{"formula": "wurtzite gallium mononitride", "case": "Sc_{Ga}–Li_{Ga} center, charge -1, spin 1/2, about C1 symmetry, nucleus: Ga with 4 N at 1.93 to 1.95 Å, 1.94 Å from the atom with the most spin, the lower in isotropic coupling's size of 2 such", "xc": "DD-PBE0 on HSE06 geometries", "remark": "the isotropic part lacks core polarization", "isotropic ⁶⁹Ga hyperfine coupling a [MHz]": -95.1, "axial ⁶⁹Ga hyperfine coupling b (A∥ = a + 2b) [MHz]": -0.78}
{"formula": "a-In–Ga–Zn–O with cation ratio In:Ga:Zn = 5:1:6", "case": "In atom (bonded to 5 O; 3.73 Å from the defect) at an O vacancy holding one H (charge +1; as H on metal; the missing O was bonded to 2 In and 2 Zn; nearest metals Zn at 1.7 Å, In at 2.0 Å, In at 2.6 Å, Zn at 2.8 Å and Zn at 3.0 Å)", "xc": "r²SCAN", "remark": "not checked against measurements; a learned potential made the glass; without the cell's charged background, about 0.2 eV higher per unit of positive charge; with the core hole its sign may differ", "initial-state In 1s binding-energy shift (relative to its element's mean in the defect-free film) [eV]": -0.14, "initial-state In 1s binding-energy shift (relative to the same atom without the defect) [eV]": -0.25}
{"formula": "adsorbate-free Ru(0001)", "case": "band of the Ru-C stretch of CH bonded to two C and Ru (mixed with the skeletal bend at CH bonded to two C and Ru; one mode per cell) at the reacting site before the step C5H5* → C5H4* + H* (earlier: Cp is adsorbed alone), computational cell 1.0 nm² in area", "xc": "GGA-PBEsol", "remark": "not checked against measurements", "infrared intensity (per cell, field normal to the surface) [km/mol]": 0.0}
{"formula": "the gas-phase protolysis MoH2Cp2 + CH3CH(CH3)OH → MoH(CH3CH(CH3)O)Cp2 + H2", "xc": "r²SCAN-D4//ωB97X-D3(BJ)", "remark": "the same calculation in ωB97M-V missed its lab check on activation energies", "activation enthalpy at 298 K (from separated reactants, singlet path) [kJ/mol]": 200.1}